First-principles data

Calculations on a vacancy of Mo next to a vacancy of S in 2H-MoS2 [P63/mmc] (2H polytype, at the measured lattice, charge 0, atom: S with 2 Mo at 2.28 Å, part of the defect) with r2SCAN yield a ground-state partial charge on sulfur from Bader analysis of -0.58 e and a Δq_Bader(S) relative to the pristine bulk of 0.04 e.